Computed values

Zn2ZrY (110) in Fm-3m (film 4.8 angstroms in thickness) was studied in r²SCAN (remark: doubtful: the average over energy may be far from the value at the Fermi level itself, and can even change the other way), where its D(E) averaged from about 0.2 eV below to about 0.2 eV above E_F equals 1.089 states/eV per atom.